DFT results

crystal & space group & method & bulk modulus [GPa] \\
\hline
Pt$_{2}$SnO$_{6}$ & No. 12 & r2SCAN+rVV10 & 94 \\
Ag$_{4}$ZrSe$_{4}$ & No. 121 & r2SCAN+rVV10 & 49 \\